Simulation summary

1. tetragonal Bi4Sn3O12 (I4/mmm): GW (G₀W₀@PBEsol) calculated bandgap 2.35 eV
2. NSe2 (Im-3): HSE06+D3(BJ) calculated bandgap 0.60 eV